When HfZr₂S₂Te₂Se₂ (space group #8) is calculated with r2SCAN+D3(BJ), the volume per atom is 26.6 Å³/atom.
When MoAu2 (space group Cmcm) is calculated with GGA-PBEsol, the volume per atom is 16.3 Å³/atom.
When La₃Pt₄Zn₃Cd (space group #8) is calculated with PET-OMAD-S (machine-learned potential), the volume per atom is 20.6 Å³/atom.
We ran MACE-MPA-0 (machine-learned potential) on Mn₂SnF₆ (space group #162) and found that its volume per atom is 16.2 Å³/atom.